According to r2SCAN+rVV10, K2B2S5 [Pnma] has a hole mass (along c) of 1.5 m_e, a hole mass (along a) of 2.0 m_e and a hole mass (along b) of 29 m_e.
At the DFT-r2SCAN level, Ba2MgAu7 [P-4m2] shows a states at Fermi level with spin-orbit coupling of 0.44 per eV per atom.